{"formula": "hafnium tantalum silicide HfTaSi4", "sg": "F222", "xc": "DFT (PBE)", "density of states within about 0.2 eV of the Fermi level [states/eV per atom]": 0.235}
{"formula": "zinc-blende GaBi", "case": "ε_biax = -1% in the (110) plane", "xc": "PBEsol+SOC", "density of states within about 0.2 eV of the Fermi level [states/eV per atom]": 0.135}
{"formula": "tungsten rhenium oxide WReO6", "case": "2D slab, ε_biax = +4.8% in plane", "xc": "DFT-LDA", "remark": "doubtful", "density of states within about 0.2 eV of the Fermi level [states/eV per atom]": 0.290}
{"formula": "LaSb2As3", "sg": "P-6m2", "xc": "DFT (r2SCAN)", "remark": "doubtful", "density of states within about 0.2 eV of the Fermi level [states/eV per atom]": 0.292}
{"formula": "hafnium niobium selenide HfNbSe4", "case": "2D slab, in-plane uniaxial ε = +1%, ⊥ shortest lattice translation, other dimensions kept constant", "xc": "PBEsol+SOC", "remark": "doubtful", "density of states within about 0.2 eV of the Fermi level [states/eV per atom]": 0.433}
{"formula": "gallium niobium telluride GaNbTe2", "sg": "P-3m1", "case": "in the ScNbTe2 lattice", "xc": "optB86b-vdW", "density of states within about 0.2 eV of the Fermi level [states/eV per atom]": 0.398, "mean Fermi velocity [10⁵ m/s]": 3.891}
{"formula": "Mn6AlGe", "sg": "P4/mmm", "xc": "DFT (PBE)", "remark": "not the ground state", "density of states within about 0.2 eV of the Fermi level [states/eV per atom]": 1.204, "spin polarisation near the Fermi level [%]": 31.90, "largest spin moment on one atom [μB]": 1.817}
{"formula": "Ni6GaSi", "sg": "P4/mmm", "case": "+2% uniaxial strain along [110], other dimensions held", "xc": "DFT-LDA", "density of states within about 0.2 eV of the Fermi level [states/eV per atom]": 0.942, "energy relative to the unstrained cell [meV/atom]": 4.694, "uniaxial stress, positive in tension [GPa]": 7.225}
{"formula": "calcium cadmium oxide CaCdO2", "sg": "P4/mmm", "case": "in the CaCuO2 lattice", "xc": "DFT-LDA", "remark": "doubtful: the k-mesh, or the interpolation on it, may be too coarse", "density of states within about 0.2 eV of the Fermi level [states/eV per atom]": 0.144}
{"formula": "gold gallium telluride AuGaTe2", "sg": "P-3m1", "xc": "r2SCAN+rVV10", "density of states within about 0.2 eV of the Fermi level [states/eV per atom]": 0.419, "mean Fermi velocity [10⁵ m/s]": 7.517}
{"formula": "3R-TaS2", "xc": "DFT-LDA", "density of states within about 0.2 eV of the Fermi level [states/eV per atom]": 0.760, "mean Fermi velocity [10⁵ m/s]": 2.799}
{"formula": "Hf2Ag intermetallic", "sg": "I4/mmm", "xc": "DFT (r2SCAN)", "density of states within about 0.2 eV of the Fermi level [states/eV per atom]": 0.353, "mean Fermi velocity [10⁵ m/s]": 5.049}
{"formula": "ZrTiN2", "sg": "P-6m2", "case": "-1.5% biaxial strain in the (0001) plane", "xc": "DFT (PBEsol)", "density of states within about 0.2 eV of the Fermi level [states/eV per atom]": 0.293, "mean Fermi velocity [10⁵ m/s]": 4.364, "energy relative to the unstrained cell [meV/atom]": 9.486, "mean in-plane stress, positive in tension [GPa]": -9.337}
{"formula": "GaInAsSb", "sg": "C2/m", "xc": "DFT (PBE)", "density of states within about 0.2 eV of the Fermi level [states/eV per atom]": 0.375}
{"formula": "tantalum tungsten molybdenum nitride TaWMo2N4", "sg": "Pmm2", "xc": "DFT (r2SCAN)", "density of states within about 0.2 eV of the Fermi level [states/eV per atom]": 0.451}
{"formula": "strontium aluminum niobium oxide SrAl2NbO6", "sg": "R32", "xc": "DFT (PBEsol)", "density of states within about 0.2 eV of the Fermi level [states/eV per atom]": 0.481}
{"formula": "WMo", "sg": "Cmmm", "xc": "DFT-LDA", "density of states within about 0.2 eV of the Fermi level [states/eV per atom]": 0.551, "mean Fermi velocity [10⁵ m/s]": 7.582}
{"formula": "ordered SnSe0.25Te0.75", "sg": "P4/mmm", "case": "in the Ge4SeTe3 lattice", "xc": "LAK", "density of states within about 0.2 eV of the Fermi level [states/eV per atom]": 0.171}
{"formula": "ordered Hf0.25Ti0.5Zr0.25Si", "sg": "Pmmm", "case": "in the HfTi2VSi4 lattice", "xc": "DFT (r2SCAN)", "density of states within about 0.2 eV of the Fermi level [states/eV per atom]": 0.481}
{"formula": "chromium iron boride CrFeB8", "sg": "C2/m", "xc": "revPBE", "density of states within about 0.2 eV of the Fermi level [states/eV per atom]": 0.113}
{"formula": "MgPb intermetallic", "sg": "P4/mmm", "case": "(001)-plane biaxial strain: +3.6%, cell clamped out of plane", "xc": "DFT (PBE)", "density of states within about 0.2 eV of the Fermi level [states/eV per atom]": 0.473, "mean Fermi velocity [10⁵ m/s]": 11.74, "mean in-plane stress, positive in tension [GPa]": 2.446}
{"formula": "CrB-type YSi", "xc": "DFT (PBE)", "density of states within about 0.2 eV of the Fermi level [states/eV per atom]": 0.529, "mean Fermi velocity [10⁵ m/s]": 4.313}
{"formula": "titanium iron palladium silicide TiFePdSi2", "sg": "I-4m2", "xc": "DFT (PBEsol)", "density of states within about 0.2 eV of the Fermi level [states/eV per atom]": 0.674}
{"formula": "Ag3In3Bi2", "sg": "Pmm2", "case": "at 4 GPa", "xc": "DFT (PBE)", "density of states within about 0.2 eV of the Fermi level [states/eV per atom]": 0.390}
{"formula": "L12 Pt3Sn", "sg": "Pm-3m", "xc": "DFT (PBEsol)", "density of states within about 0.2 eV of the Fermi level [states/eV per atom]": 0.301, "mean Fermi velocity [10⁵ m/s]": 2.981}
{"formula": "RuCoSnAl", "sg": "P4mm", "case": "on the lattice of RuCoGaAl", "xc": "TPSS", "density of states within about 0.2 eV of the Fermi level [states/eV per atom]": 0.305, "mean Fermi velocity [10⁵ m/s]": 4.549, "spin polarisation near the Fermi level [%]": 11.08, "largest spin moment on one atom [μB]": 0.450}
{"formula": "Ca3Pb", "sg": "Pm-3m", "xc": "DFT (PBE)", "remark": "doubtful", "density of states within about 0.2 eV of the Fermi level [states/eV per atom]": 0.301}
{"formula": "strontium niobium oxide SrNbO3", "sg": "P4/mbm", "case": "ε_[001] = +0.8%, uniaxial", "xc": "DFT-LDA", "density of states within about 0.2 eV of the Fermi level [states/eV per atom]": 0.248, "energy relative to the unstrained cell [meV/atom]": 0.740, "uniaxial stress, positive in tension [GPa]": 2.291}
{"formula": "CuPt-ordered InAs0.5Sb0.5", "case": "ε_biax = +1.6% in the (11-20) plane", "xc": "LAK", "remark": "doubtful", "density of states within about 0.2 eV of the Fermi level [states/eV per atom]": 0.012}
{"formula": "titanium aluminum oxide TiAl3O6", "sg": "R3", "case": "ε_biax = +1.5% in the (0001) plane", "xc": "DFT-LDA", "density of states within about 0.2 eV of the Fermi level [states/eV per atom]": 0.555, "spin polarisation near the Fermi level [%]": 100, "largest spin moment on one atom [μB]": 1.005}
{"formula": "CuInAsCl", "sg": "R3m", "xc": "r2SCAN+D3(BJ)", "remark": "doubtful", "density of states within about 0.2 eV of the Fermi level [states/eV per atom]": 0.452}
{"formula": "Ti3Ni3Al2 intermetallic", "sg": "Pm", "case": "ε_[001] = +1%, uniaxial", "xc": "WC", "density of states within about 0.2 eV of the Fermi level [states/eV per atom]": 0.877}